According to revPBE+D3(BJ), rhombohedral CuAlSSe [R3m] has a lowest optical phonon at the zone centre (negative if imaginary) of 48.48 cm⁻¹.